Calculated properties

Formula	Symmetry	System	Functional	Remark	Tr(κ_ph)/3 at T = 300 K from the phonon Boltzmann equation at the r2SCAN+U level, with one atomic species assigned a different mass [W m⁻¹ K⁻¹]	Maximum directional κ_lat at T = 300 K from the phonon BTE with r²SCAN+U force constants and an artificial mass for one element [W m⁻¹ K⁻¹]	κ_lat along the lowest-conductivity axis (T = 300 K, BTE, r²SCAN+U, mass of one atomic species changed) [W m⁻¹ K⁻¹]	κ_L,max/κ_L,min at 300 K with the mass of one element modified (r²SCAN+U, BTE)	r2SCAN+U BTE mean phonon thermal conductivity κ_ph at 300 K with no isotope disorder and the mass of one element substituted [W m⁻¹ K⁻¹]	r²SCAN+U phonon BTE thermal conductivity in the a direction at 300 K with a modified mass for one atomic species [W m⁻¹ K⁻¹]
Fe2WO6	Pbcn	temperature: 300, mass of: W, mass: 55.9	Boltzmann equation in r2SCAN+U, with W's mass set to 55.9	without scattering by spins	5.28	6.57	4.07	1.61	5.30	5.20
orthorhombic nickel sulphate	Cmcm, no. 63	temperature: 300, mass of: Ni, mass: 117.4	Boltzmann equation in r2SCAN+U, with Ni's mass set to 117.4	without scattering by spins	8.44	10.14	7.34	1.38	8.68	10.14